Calculated properties

- beta-silicon nitride, point defect Al_Si, charge 0, 1 unpaired e⁻, defect conc. 1E20/cm³: r²SCAN + T-matrix and Boltzmann transport (remark: this method missed its lab check; leaves out scattering by the defect's spin or reorientation; this method makes the pure crystal's conductivity far too high; sensitive to a small gap between the defect's levels) average inverse phonon lifetime due to defects at 2 THz 0.64 ns⁻¹, average inverse phonon lifetime due to defects at 3 THz 6.6 ns⁻¹, average inverse phonon lifetime due to defects at 4 THz 9.9 ns⁻¹, average inverse phonon lifetime due to defects at 6 THz 64 ns⁻¹, average inverse phonon lifetime due to defects at 8 THz 120 ns⁻¹, average inverse phonon lifetime due to defects at 12 THz 100 ns⁻¹
- beta-gallium(III) oxide, point defect C_i, defects of charge +4 at 1 × 10²⁰ cm⁻³, no scattering by free electrons or holes: r²SCAN + T-matrix and Boltzmann transport (remark: this method missed its lab check on dopants that give free carriers; the defect's scattering is probably a little low; the longest shear waves are probably too slow) average inverse phonon lifetime due to defects at 1 THz 560 ns⁻¹
- indium gallium zinc oxide (ZnInGaO4) (#160), point defect Pt_Zn, modeled as ordered, net defect charge +2 e, 2S = 2, defects at 1 × 10²⁶ m⁻³, scattering by free carriers omitted: HSE06 (partly with r²SCAN force constants) + T-matrix and Boltzmann transport (remark: the same calculation in r2SCAN missed its lab check on dopants that give free carriers; the defect's scattering is probably a little low; leaves out scattering by the defect's spin or reorientation; the real, disordered material conducts heat much less well) average inverse phonon lifetime due to defects at 0.5 THz 0.11 ns⁻¹, average inverse phonon lifetime due to defects at 1 THz 4.4 ns⁻¹
- zinc-blende ZnSe (F-43m), Si on Zn's site, charge +2, no free-carrier scattering, 1e20 defects/cm³: HSE06 (partly with r²SCAN force constants) + T-matrix and Boltzmann transport (remark: the same calculation in r2SCAN missed its lab check on dopants that give free carriers; the defect's scattering is probably a little low) average inverse phonon lifetime due to defects at 0.5 THz 0.034 ns⁻¹, average inverse phonon lifetime due to defects at 1 THz 0.73 ns⁻¹, average inverse phonon lifetime due to defects at 1.5 THz 11 ns⁻¹, average inverse phonon lifetime due to defects at 2 THz 75 ns⁻¹, average inverse phonon lifetime due to defects at 3 THz 81 ns⁻¹
- wurtzite ZnO (P63mc), Co on Zn's site, neutral, 3 unpaired electrons, 1e20 defects/cm³: HSE06 (partly with r²SCAN force constants) + T-matrix and Boltzmann transport (remark: the same calculation in r2SCAN missed its lab check; leaves out scattering by the defect's spin or reorientation; the change in the bonds probably reaches beyond the atoms calculated) average inverse phonon lifetime due to defects at 1.5 THz 0.031 ns⁻¹, average inverse phonon lifetime due to defects at 2 THz 0.090 ns⁻¹, average inverse phonon lifetime due to defects at 3 THz 0.76 ns⁻¹, average inverse phonon lifetime due to defects at 4 THz 1.6 ns⁻¹
- 4H-silicon carbide, point defect Fe_C, 4H, k-site C, charge state +1, 1 unpaired spin, Fe displaced off the site, resembling an interstitial next to a vacancy, free-carrier scattering excluded, 1e20 cm^-3: PBEsol (partly with r²SCAN force constants) + T-matrix and Boltzmann transport (remark: the same calculation in r2SCAN missed its lab check on dopants that give free carriers; the defect's scattering is probably a little low; leaves out scattering by the defect's spin or reorientation; from a small supercell, whose images affect the defect strongly) average inverse phonon lifetime due to defects at 2 THz 2.2 ns⁻¹, average inverse phonon lifetime due to defects at 3 THz 230 ns⁻¹, average inverse phonon lifetime due to defects at 4 THz 230 ns⁻¹, average inverse phonon lifetime due to defects at 6 THz 140 ns⁻¹, average inverse phonon lifetime due to defects at 8 THz 160 ns⁻¹, average inverse phonon lifetime due to defects at 12 THz 150 ns⁻¹
- AlSb (F-43m), C on Al's site, charge -1, no free-carrier scattering, 1e20 defects/cm³: PBEsol (partly with r²SCAN force constants) + T-matrix and Boltzmann transport (remark: the same calculation in r2SCAN missed its lab check on dopants that give free carriers; the defect's scattering is probably a little low; from a small supercell, whose images affect the defect strongly) average inverse phonon lifetime due to defects at 0.5 THz 0.11 ns⁻¹, average inverse phonon lifetime due to defects at 1 THz 2.5 ns⁻¹, average inverse phonon lifetime due to defects at 1.5 THz 22 ns⁻¹, average inverse phonon lifetime due to defects at 2 THz 40 ns⁻¹, average inverse phonon lifetime due to defects at 3 THz 8.0 ns⁻¹
- zinc-blende BP, substitutional Cu impurity at the B site, q = -2, defect density 1×10²⁰ cm⁻³, without phonon-carrier scattering: HSE06 (partly with r²SCAN force constants) + T-matrix and Boltzmann transport (remark: the same calculation in r2SCAN missed its lab check on dopants that give free carriers; from a small supercell, whose images affect the defect strongly) average inverse phonon lifetime due to defects at 1.5 THz 0.17 ns⁻¹, average inverse phonon lifetime due to defects at 2 THz 0.64 ns⁻¹, average inverse phonon lifetime due to defects at 3 THz 6.4 ns⁻¹, average inverse phonon lifetime due to defects at 4 THz 140 ns⁻¹, average inverse phonon lifetime due to defects at 6 THz 84 ns⁻¹, average inverse phonon lifetime due to defects at 8 THz 110 ns⁻¹
- diamond cubic silicon (#227), point defect Se_Si, charge state 0, 1×10²⁰ defects per cm³: r²SCAN + T-matrix and Boltzmann transport (remark: this method missed its lab check; rough, as its electronic state depends on the k-points; sensitive to a small gap between the defect's levels) average inverse phonon lifetime due to defects at 1 THz 0.45 ns⁻¹, average inverse phonon lifetime due to defects at 1.5 THz 2.8 ns⁻¹, average inverse phonon lifetime due to defects at 2 THz 13 ns⁻¹, average inverse phonon lifetime due to defects at 3 THz 330 ns⁻¹, average inverse phonon lifetime due to defects at 4 THz 170 ns⁻¹, average inverse phonon lifetime due to defects at 6 THz 160 ns⁻¹
- carbon (C) (#227), point defect Re_C, defect charge +1, spin moment 2 μB, concentration 1·10²⁰ cm⁻³, neglecting scattering by free electrons and holes: r²SCAN + T-matrix and Boltzmann transport (remark: this method missed its lab check on dopants that give free carriers; leaves out scattering by the defect's spin or reorientation) average inverse phonon lifetime due to defects at 4 THz 240 ns⁻¹, average inverse phonon lifetime due to defects at 6 THz 110 ns⁻¹, average inverse phonon lifetime due to defects at 8 THz 49 ns⁻¹, average inverse phonon lifetime due to defects at 12 THz 71 ns⁻¹, average inverse phonon lifetime due to defects at 16 THz 160 ns⁻¹, average inverse phonon lifetime due to defects at 24 THz 130 ns⁻¹
- monoclinic hafnia (#14), point defect F_i, defects of charge -1 at 1 × 10²⁰ cm⁻³, no scattering by free electrons or holes: PBEsol (partly with r²SCAN force constants) + T-matrix and Boltzmann transport (remark: the same calculation in r2SCAN missed its lab check on dopants that give free carriers; the defect's scattering is probably a little low; the host's anharmonic force constants fit less well than usual) average inverse phonon lifetime due to defects at 1.5 THz 11 ns⁻¹, average inverse phonon lifetime due to defects at 2 THz 57 ns⁻¹, average inverse phonon lifetime due to defects at 3 THz 54 ns⁻¹, average inverse phonon lifetime due to defects at 4 THz 55 ns⁻¹, average inverse phonon lifetime due to defects at 6 THz 88 ns⁻¹, average inverse phonon lifetime due to defects at 8 THz 91 ns⁻¹
- bixbyite indium(III) oxide, point defect Mn_In, indium site with C2 site symmetry, charge +1, 3 unpaired electrons, no scattering by free carriers, 1e20 defects per cm³: PBEsol (partly with r²SCAN force constants) + T-matrix and Boltzmann transport (remark: the same calculation in r2SCAN missed its lab check on dopants that give free carriers; the defect's scattering is probably a little low; leaves out scattering by the defect's spin or reorientation) average inverse phonon lifetime due to defects at 0.5 THz 0.018 ns⁻¹, average inverse phonon lifetime due to defects at 1 THz 0.30 ns⁻¹, average inverse phonon lifetime due to defects at 1.5 THz 1.6 ns⁻¹, average inverse phonon lifetime due to defects at 2 THz 5.7 ns⁻¹, average inverse phonon lifetime due to defects at 3 THz 41 ns⁻¹, average inverse phonon lifetime due to defects at 4 THz 52 ns⁻¹
- wurtzite AlN (P63mc), Pd on Al's site, charge -3, no free-carrier scattering, 1e20 defects/cm³: r²SCAN + T-matrix and Boltzmann transport (remark: this method missed its lab check on dopants that give free carriers; the defect's scattering is probably a little low) average inverse phonon lifetime due to defects at 2 THz 220 ns⁻¹, average inverse phonon lifetime due to defects at 3 THz 65 ns⁻¹, average inverse phonon lifetime due to defects at 4 THz 86 ns⁻¹, average inverse phonon lifetime due to defects at 6 THz 160 ns⁻¹, average inverse phonon lifetime due to defects at 8 THz 200 ns⁻¹, average inverse phonon lifetime due to defects at 12 THz 190 ns⁻¹
- rutile tin dioxide (#136), point defect Be_Sn, charge state -2, off-center Be, free-carrier scattering neglected, defect concentration 1×10²⁰ cm⁻³: r²SCAN + T-matrix and Boltzmann transport (remark: this method missed its lab check on dopants that give free carriers; the defect's scattering is probably a little low) average inverse phonon lifetime due to defects at 1.5 THz 4.7 ns⁻¹, average inverse phonon lifetime due to defects at 2 THz 17 ns⁻¹, average inverse phonon lifetime due to defects at 3 THz 88 ns⁻¹, average inverse phonon lifetime due to defects at 4 THz 96 ns⁻¹, average inverse phonon lifetime due to defects at 6 THz 150 ns⁻¹, average inverse phonon lifetime due to defects at 8 THz 120 ns⁻¹
- zinc-blende indium arsenide (#216), point defect La_In, charge state 0, 1×10²⁰ defects per cm³: PBEsol (partly with r²SCAN force constants) + T-matrix and Boltzmann transport (remark: the same calculation in r2SCAN missed its lab check; from a small supercell, whose images affect the defect strongly; the host's gap nearly or wholly closes in this functional) average inverse phonon lifetime due to defects at 0.5 THz 2.1 ns⁻¹, average inverse phonon lifetime due to defects at 1 THz 87 ns⁻¹, average inverse phonon lifetime due to defects at 1.5 THz 61 ns⁻¹, average inverse phonon lifetime due to defects at 2 THz 43 ns⁻¹
- cubic boron arsenide (#216), point defect Ti_B, q = -1, spin moment 2 μB, Ti relaxed off-site into an interstitial-vacancy-like configuration, defect density 1e20 cm⁻³, without phonon-carrier scattering: PBEsol (partly with r²SCAN force constants) + T-matrix and Boltzmann transport (remark: the same calculation in r2SCAN missed its lab check on dopants that give free carriers; leaves out scattering by the defect's spin or reorientation; from a small supercell, whose images affect the defect strongly; sensitive to a small gap between the defect's levels) average inverse phonon lifetime due to defects at 1.5 THz 1.2 ns⁻¹, average inverse phonon lifetime due to defects at 2 THz 5.8 ns⁻¹, average inverse phonon lifetime due to defects at 3 THz 190 ns⁻¹, average inverse phonon lifetime due to defects at 4 THz 120 ns⁻¹, average inverse phonon lifetime due to defects at 6 THz 160 ns⁻¹, average inverse phonon lifetime due to defects at 8 THz 100 ns⁻¹